DFT results

- NbSnS2Se2 (P-3m1), vanadium substituting for tin, 1 out of 4: HSE density of states within about 0.4 eV of the Fermi level 0.222 states/eV per atom, largest spin moment on one atom 1.799 μB